Calculations on Be₂Si₂As₃P (C2) with r2SCAN + spin-orbit coupling yield a spin-orbit split-off energy of 0.23 eV, a hole-band spin splitting of 1 meV, a valence-band spin-splitting constant of 0.14 eV Å, a conduction-band spin splitting Δc of 1 meV and a coefficient α of the linear-in-k spin splitting in the conduction band of 0.06 eV Å.
Calculations on BaNi₃Zn₂ (P6/mmm) with r2SCAN meta-GGA yield a mean atomic volume of 16.2 Å^3/atom.